Simulation summary

YNiAl4Si2 (space group R-3m) was studied in DFT (LDA) (remark: doubtful: it includes the strain energy of another functional's geometry), where its E_f equals -0.48 eV/atom.
Within DFT (r2SCAN), NbW4Cr5 (space group P4/mmm) is found to have a calculated density of 13.06 g/cc, an average nearest-neighbour interatomic distance of 2.608 angstrom, a lattice parameter along the a axis of 3.022 angstrom, a cell parameter along the c axis of 15.15 angstrom and an average of the 8 shortest interatomic distances from the Cr site of 2.620 angstrom.
GeSnS2Se2 (space group Cm, no. 8) (at the lattice parameters of TiSnS2Se2) was studied in r2SCAN+D3(BJ), where its average nearest-neighbour interatomic distance equals 2.517 angstrom and its average of the 6 shortest interatomic distances from the Ge site equals 2.516 angstrom.
Within MGGAC, In2SnGeGa2Se6 (space group Amm2, no. 38) (biaxially strained by +1.5% in the (001) plane) is found to have an electronic density of states near the Fermi level (within about 0.4 eV) of 0.354 states/eV per atom.
Within hybrid DFT (HSE06), Ir3GaGe2 (iridium gallium germanide) (space group P6/mmm, no. 191) (remark: doubtful: it includes the strain energy of another functional's geometry) is found to have an E_f of -0.35 eV/atom.
Within hybrid DFT (HSE06), MnF3 (manganese fluoride) (space group C2/c, no. 15) (↑↑↓↓) is found to have a net magnetic moment μ of 0.00 μ_B/atom.
Within DFT (LDA), WCo7 intermetallic (space group Fm-3m, no. 225) (biaxially strained by +1% in the (001) plane) is found to have an average volume per atom of 10.6 Å³ per atom.
Within DFT (PBEsol), CsCuCoS2 (space group I-4m2) (+1.5% uniaxial strain along [001]) is found to have a net magnetic moment μ of 0.53 μ_B/atom.